Calculations on schafarzikite-type NiSb2O4 (species: O2) with r2SCAN+U yield an energy given off on taking up O2 of 4.43 eV per molecule and a mass that the first step takes up as O2 of 8.7 %.
With r2SCAN+U, we obtain for CaCrP2O7 in P-1, no. 2 (species: O2) an energy given off on taking up O2 of 6.34 eV per molecule and a mass that the first step takes up as O2 of 3.0 %.
Calculations on Y2GeAs in Cmcm, no. 63 (species: O2) with r2SCAN+rVV10 yield an energy given off on taking up O2 of 10.72 eV per molecule and a mass that the first step takes up as O2 of 1.8 %.
With r2SCAN+rVV10, we obtain for Zr2CuSi4 in Cmcm (species: O2) an energy given off on taking up O2 of 9.43 eV per molecule and a mass that the first step takes up as O2 of 22.3 %.